Calculated properties

crystal; space group; case; lab value; theory; remark; result
cubic ZrPd2In; #225; -; -; MS-PBEl; -; "density of states within about 0.2 eV of the Fermi level 0.639 states/eV per atom; mean Fermi velocity 4.395 10⁵ m/s"
tetragonal BaAu2(110); #141; 7.8 Å film; -; HSE06; -; work function 2.7 eV
NiCu5Al6; Cmmm; neutral Cu vacancy (site 2 of 3), 36-atom cell, from the pure elements; -; PET-OMat-S (machine-learned potential); -; formation energy 0.2 eV
BaOsF6; R-3; (11-20) surface, 7.5 Å film; -; HSE06; -; largest spin moment on one atom 1.189 μB
rhombohedral CuBiSeTe; #166; -; -; r2SCAN+D3(BJ); -; formation energy -0.2 eV/atom
pyrite-type PbO2; Pa-3; Sb substituting for Pb, 1 in 8; -; AM05; doubtful; substitution energy -2.3 eV
tetragonal Hf6InAl; #123; Al-site Cd, 1 in 4; -; r2SCAN; -; "lattice constant a 4.376 Å; lattice constant c 8.750 Å; mean distance from the doped site to its 12 nearest neighbours 3.106 Å; change in volume per atom 0.636 %"
tetragonal HfSnTe2; #99; -; -; RPA@r2SCAN; doubtful: the cell and its end members may not have kept one structure; energy of mixing from HfTe and SnTe in the P4/nmm structure 202.4 meV/atom
Ir2PdSi2; P4/mbm; -; -; r2SCAN; -; volume 14 Å³/atom
cubic PdNi4In; #216; In-site Sn, 1 in 4; -; r2SCAN; -; density of states within about 0.4 eV of the Fermi level 1.040 states/eV per atom
rhombohedral PtAg2Cu3; #160; -; -; HISS; -; density of states within about 0.2 eV of the Fermi level 0.247 states/eV per atom
trigonal AlB2P3; #156; P-site Ge (site 4 of 6), 1 in 18; -; SevenNet-0 (machine-learned potential); -; substitution energy 1.2 eV
tetragonal SrCu4As2; #136; -; -; HISS; -; density of states within about 0.4 eV of the Fermi level 0.116 states/eV per atom
Y2HfIrSi2; P-4m2; -; -; SOGGA; -; density of states within about 0.4 eV of the Fermi level 0.762 states/eV per atom
1T-SnSe2; -; Sn-site Pd, 1 in 9; undoped SnSe2 (P-3m1): band gap 1.02 eV; B3LYP; -; "computed widest gap near the Fermi level 1.766 eV; computed gap between filled and empty levels 1.766 eV"
rhombohedral Sr2CaPt7Al2; #166; Al-site Cd, 12.5% Cd; -; PBEsol; -; density of states within about 0.4 eV of the Fermi level 0.423 states/eV per atom
sillimanite (Al2SiO5); -; Al-site Bi (4-fold site), 1 in 16; -; HSE06; -; "lattice constant a 7.652 Å; lattice constant b 5.777 Å; lattice constant c 7.647 Å; mean distance from the doped site to its 4 nearest neighbours 2.169 Å; change in volume per atom 1.700 %"
MgAg3Zn3; -; (0001)-oriented slab, about 9 Å thick (on the ordered crystal's own axes), with Au for the outermost Ag; -; PBEsol; -; work function 4.6 eV
β-CuSe; -; Se-site Br (4-fold site), 1 in 18; -; PBEsol; -; density of states within about 0.4 eV of the Fermi level 0.422 states/eV per atom
tetragonal AgZn2GaSe4; #121; -; -; HSE06; -; "computed widest gap near the Fermi level 1.846 eV; computed gap between filled and empty levels 1.846 eV"
monoclinic CaIrB(110); #12; 10.9 Å film; -; PBEsol; -; density of states within about 0.2 eV of the Fermi level 0.322 states/eV per atom
tetragonal Rb2CaCl2I2(100); #139; 13.3 Å film; -; HSE06; -; electron affinity 1.5 eV
tetragonal Mg2RuPt9; #123; neutral Mg vacancy defect, 24-atom cell, from the pure elements; -; OFR2; doubtful: it includes the strain energy of another functional's geometry; formation energy 3.3 eV
orthorhombic TiW2NbO8(010); #35; 10.3 Å film; -; PET-OMAD-S (machine-learned potential); -; surface energy 1.4 J/m2